Calculated properties

Task: estimate the PBEsol on r²SCAN+rVV10 geometries result for RbTaO₃ (perovskite) (stress-free, space group Amm2, pseudocubic axes a ≤ b ≤ c) (remark: not checked against measurements; one mode may be slightly unstable).
Answer: average Born effective charge of Rb along the a axis 1.22 e, avg. Rb Born effective charge (BEC, bb component) 1.23 e, mean Z*cc(Rb) 1.23 e, average Born effective charge of Ta along the a axis 8.70 e, avg. Ta Born effective charge (BEC, bb component) 8.32 e and mean Z*cc(Ta) 8.20 e